At the r2SCAN level, tetragonal FeIr9Rh2 in P4/mmm shows a volume of 14.0 Å³/atom. According to r2SCAN, tetragonal Al2Au2Tb in P4/nmm has an Au–Al nearest-neighbor distance of 2.46 angstrom and a Tb–Al nearest-neighbor distance of 3.29 angstrom. According to r2SCAN, orthorhombic Mo3NbW4 in Pmmm has a bulk modulus of 282 GPa. At the r2SCAN+rVV10 level, Sr2RhIrSi2 in P-4m2 shows an optical absorption per unit volume of a small spherical particle in water between 400 and 700 nm of 25 μm²/μm³ and an optical absorption per unit volume of a small spherical particle in water between 700 and 1350 nm of 8.5 μm²/μm³. According to r2SCAN shifted to the HSE06 gap with spin–orbit coupling, monoclinic Br2CdI2Pb in C2/m has a refractive index at 589 nm for light polarized at 44° to a of 2.34, a n_b(589 nm) of 2.40 and a n at 589 nm along the indicatrix axis 15° from the crystallographic c axis of 2.53. According to r2SCAN, monoclinic CCa2Co2Si2 in C2/m has a mean Bader charge on calcium atoms of 1.37 e, a mean Bader charge on cobalt atoms of -0.35 e, a mean Bader charge on silicon atoms of -0.45 e and a mean Bader charge on carbon atoms of -1.14 e. According to r2SCAN, MgRh2Zn2 in C2/m has a V_zz(Mg) of 1.69 ×10²¹ V/m², a Mg quadrupolar asymmetry parameter η_Q of 0.71, a magnitude of the Mg quadrupole coupling constant of 8.12 MHz, a highest NQR transition frequency for Mg of 2.25 MHz, a V_zz(Rh) of 2.03 ×10²¹ V/m² and a Rh quadrupolar asymmetry parameter η_Q of 0.51. According to r2SCAN, tetragonal Ge4Ni15Pd in P4/mmm has a V_zz(Pd) of -1.14 ×10²¹ V/m², a Pd quadrupolar asymmetry parameter η_Q of 0.00, a magnitude of the Pd quadrupole coupling constant of 18.1 MHz and a highest NQR transition frequency for Pd of 5.44 MHz. According to r2SCAN shifted to the HSE06 gap with spin–orbit coupling, Sr2BiI in R-3m has a long-wavelength refractive index of 2.63, a high-frequency relative permittivity of 6.93, a refractive index at 589 nm of 2.92, a long-wavelength birefringence of 0.049, a birefringence Δn at 589 nm of 0.220 and an optical absorption edge at 1 μm⁻¹ (direct transitions only) of 1.30 eV. At the r2SCAN level, monoclinic OSc4Sn in C2/c shows an elastic modulus c46 of 10.5 GPa. According to r2SCAN, hexagonal Ag3PdSc10 in P6_3/mmc has a Sc-3d N(E_F) per eV per Sc atom of 0.48, a Pd-4d N(E_F) per eV per Pd atom of 0.020 and an Ag-4d N(E_F) per eV per Ag atom of 0.021. According to r2SCAN, trigonal N2PU2 in P-3m1 has a reflectivity for light of wavelength 450 nm of 45 %, a reflectivity for light of wavelength 550 nm of 43 %, a reflectivity for light of wavelength 633 nm of 36 % and a reflectivity for light of wavelength 650 nm of 35 %. At the r2SCAN+rVV10 shifted to the HSE06 gap level, monoclinic C13H13ClN2O3 in P2_1 shows a refractive index at 589 nm for light polarized at 16° to a of 1.68, a n_b(589 nm) of 1.83 and a n at 589 nm along the indicatrix axis 13° from the crystallographic c axis of 1.96. At the r2SCAN level, rhombohedral Ac6O12Re in R-3 shows an E_hull of 41 meV atom⁻¹, an energy of cohesion of 6.57 eV atom⁻¹, a density of 8.64 g/cm3 and a ΔE_f with SOC of -3.263 eV atom⁻¹. At the r2SCAN with spin–orbit coupling level, orthorhombic Al2Ti2V in Amm2 shows an orbital magnetic moment of vanadium with spins along the b axis of -0.015 μB and a vanadium orbital moment m_orb for S ∥ c of -0.014 μB. At the r2SCAN shifted to the HSE06 gap level, tetragonal FLa2NTe in I-4m2 shows an optical absorption edge at 1 μm⁻¹ (direct transitions only) of 2.77 eV, a theoretical absorption threshold measured from the band-gap energy of 0.13 eV, an optical absorption edge at 10 μm⁻¹ (direct transitions only) of 3.02 eV, an absorption coefficient at 589 nm from direct transitions of 0.00 per μm and an ideal solar cell efficiency for a 0.5 μm thick absorber with direct absorption only of 7.2 %. According to r2SCAN+rVV10, K2Ag2HgCl6 in C2/m has a V_zz(K) of 0.50 ×10²¹ V/m², a K quadrupolar asymmetry parameter η_Q of 0.65, a magnitude of the K quadrupole coupling constant of 0.728 MHz, a highest NQR transition frequency for K of 0.389 MHz, a V_zz(Ag) of -8.90 ×10²¹ V/m² and an Ag quadrupolar asymmetry parameter η_Q of 0.43. According to r2SCAN+rVV10, triclinic MnC10O2N8H8 in P-1 has a Mn 3d orbital occupancy per atom of 5.1, a VBM-referenced center of mass of the occupied Mn 3d partial DOS of -1.81 eV, a C 2p orbital occupancy per atom of 2.4, a VBM-referenced center of mass of the occupied C 2p partial DOS of -5.85 eV, an O 2p orbital occupancy per atom of 4.6 and a VBM-referenced center of mass of the occupied O 2p partial DOS of -4.19 eV. According to r2SCAN shifted to the HSE06 gap, cubic K10Si12Sr in I-43m has an absorption coefficient at 589 nm from direct transitions of 15 per μm and an ideal solar cell efficiency for a 0.5 μm thick absorber with direct absorption only of 25.4 %. At the r2SCAN+rVV10 level, CsNaHgS2 in Cmme shows a m_e* (DOS) of 0.51 mₑ, a conduction-band effective DOS at 300 K of 9.2e+18 per cm³, a CB1–CB2 separation of 0.25 eV, a hole effective mass of 1.8 mₑ, a hole DOS effective mass of 3.8 mₑ and a N_V (300 K) of 1.9e+20 per cm³. At the r2SCAN+rVV10 level, orthorhombic GeLa6Se4 in Cmcm shows a site-resolved magnetic moment (Ge) of -0.04 μB. At the r2SCAN+rVV10 level, tetragonal GaI5K2 in I4mm shows a K 3p orbital occupancy per atom of 6.0, a VBM-referenced center of mass of the occupied K 3p partial DOS of -13.61 eV, a Ga 4s orbital occupancy per atom of 1.1, a VBM-referenced center of mass of the occupied Ga 4s partial DOS of -6.68 eV, a Ga 4p orbital occupancy per atom of 1.8 and an I 5p orbital occupancy per atom of 5.4. According to r2SCAN, tetragonal CsF4I in I4/mcm has a r²SCAN energy gap without spin-orbit interaction of 3.61 eV. At the r2SCAN shifted to the HSE06 gap level, rhombohedral Ga7S10 in R32 shows a long-wavelength refractive index of 2.30, a high-frequency relative permittivity of 5.31, a refractive index at 589 nm of 2.40, a long-wavelength birefringence of 0.021, a birefringence Δn at 589 nm of 0.030 and an Abbe number of 18.